First-principles data

B2CS (I-42d) / DD-r²SCANH / theoretical E$_{g}$ 2.37 eV